First-principles data

When hexagonal Bi$_{3}$CuZr$_{5}$ (P6$_{3}$/mcm, #193) is calculated with r2SCAN meta-GGA, the rms vibrational amplitude of zirconium along a single axis at T = 0 K is 0.037 angstrom, the rms vibrational amplitude of copper along a single axis at T = 0 K is 0.046 angstrom and the rms vibrational amplitude of bismuth along a single axis at T = 0 K is 0.030 angstrom.